Simulation summary

Ag2GeSTe2 (Cmc21), (100) surface, 19.5 Å film; r2SCAN meta-GGA; ionization potential 5.10 eV